{"compound": "BaMn2Bi2", "space_group": "P-3m1", "method": "r2SCAN+rVV10", "mass density [g/cm³]": 6.99, "energy relative to competing phases [meV/atom]": 62, "cohesive energy Ec [eV per atom]": 3.33}